{"formula": "Ba2Hf2SiCl5", "sg": "Immm", "xc": "PET-OMAD-S (machine-learned potential)", "G_Hill [GPa]": 8.61, "polycrystalline Young's modulus (Hill) [GPa]": 24.05}
{"formula": "Ta2Nb2V3N7", "sg": "C2/m, no. 12", "xc": "PET-OMAD-S (machine-learned potential)", "G_Hill [GPa]": 104.6, "polycrystalline Young's modulus (Hill) [GPa]": 277.4, "isotropic Poisson ratio (VRH)": 0.327, "longitudinal wave speed cL in a polycrystal [km s⁻¹]": 6.457, "transverse acoustic velocity vT in polycrystalline form [km s⁻¹]": 3.278, "Debye temperature derived from elastic moduli [K]": 512.3}
{"formula": "chalcopyrite AgAlS2", "sg": "I-42d", "xc": "GGA-PBE", "G_Hill [GPa]": 12.80, "polycrystalline Young's modulus (Hill) [GPa]": 36.00, "elastic stiffness coefficient c11 [GPa]": 82.44, "elastic stiffness coefficient c12 [GPa]": 58.97, "elastic stiffness coefficient c13 [GPa]": 55.99}
{"formula": "rock salt BaTe", "xc": "r²SCAN", "G_Hill [GPa]": 17.98, "polycrystalline Young's modulus (Hill) [GPa]": 45.13, "elastic stiffness coefficient c11 [GPa]": 72.82, "elastic stiffness coefficient c12 [GPa]": 9.59, "elastic stiffness coefficient c44 [GPa]": 12.10}